[G0W0@ωB97X-D3(BJ)//ωB97X-D3(BJ)] gaseous TiCl3(NSi2H6), name: trichloro(disilylamido)titanium (remark: not checked against measurements): binding energy of occupied level 13, counted from the highest, with levels of like energy grouped = 14.2 eV, binding energy of occupied level 14, counted from the highest, with levels of like energy grouped = 14.5 eV, binding energy of occupied level 15, counted from the highest, with levels of like energy grouped = 17.8 eV, binding energy of occupied level 16, counted from the highest, with levels of like energy grouped = 19.0 eV, binding energy of occupied level 17, counted from the highest, with levels of like energy grouped = 24.5 eV, binding energy of occupied level 18, counted from the highest, with levels of like energy grouped = 24.8 eV
[G0W0@ωB97X-D3(BJ)//ωB97X-D3(BJ)] gaseous MoCl3(OiPr), name: trichloro(isopropoxo)molybdenum (remark: not checked against measurements): binding energy of occupied level 13, counted from the highest, with levels of like energy grouped = 13.6 eV, binding energy of occupied level 14, counted from the highest, with levels of like energy grouped = 13.7 eV, binding energy of occupied level 15, counted from the highest, with levels of like energy grouped = 14.0 eV, binding energy of occupied level 16, counted from the highest, with levels of like energy grouped = 14.5 eV, binding energy of occupied level 17, counted from the highest, with levels of like energy grouped = 14.7 eV, binding energy of occupied level 18, counted from the highest, with levels of like energy grouped = 15.8 eV
[G0W0@ωB97X-D3(BJ)//ωB97X-D3(BJ)] gaseous SnBrI2, name: bromodiiodotin (remark: not checked against measurements): binding energy of occupied level 13, counted from the highest, with levels of like energy grouped = 12.4 eV, binding energy of occupied level 14, counted from the highest, with levels of like energy grouped = 15.5 eV, binding energy of occupied level 15, counted from the highest, with levels of like energy grouped = 16.0 eV, binding energy of occupied level 16, counted from the highest, with levels of like energy grouped = 21.3 eV, binding energy of occupied level 17, counted from the highest, with levels of like energy grouped = 21.7 eV, binding energy of occupied level 18, counted from the highest, with levels of like energy grouped = 24.0 eV
[G0W0@ωB97X-D3(BJ)//ωB97X-D3(BJ)] gaseous CoBr(CO)2, name: bromodicarbonylcobalt (remark: not checked against measurements): binding energy of occupied level 13, counted from the highest, with levels of like energy grouped = 15.8 eV, binding energy of occupied level 14, counted from the highest, with levels of like energy grouped = 16.2 eV, binding energy of occupied level 15, counted from the highest, with levels of like energy grouped = 17.2 eV, binding energy of occupied level 16, counted from the highest, with levels of like energy grouped = 17.3 eV, binding energy of occupied level 17, counted from the highest, with levels of like energy grouped = 20.2 eV, binding energy of occupied level 18, counted from the highest, with levels of like energy grouped = 22.5 eV